| Formula | Symmetry | Functional | Bulk modulus [GPa] |
|---|---|---|---|
| tetragonal ScGe<sub>2</sub>TaO<sub>8</sub> | I-4m2, #119 | r2SCAN meta-GGA | 222 |
| tetragonal La<sub>2</sub>Mg<sub>2</sub>Co | P4/mmm, #123 | r2SCAN meta-GGA | 43 |
| Y4Ti3SnO14 | R-3m | r2SCAN meta-GGA | 198 |
| rhombohedral TaW<sub>2</sub>Se<sub>4</sub>S<sub>2</sub> | R3m, #160 | r²SCAN+rVV10 | 54 |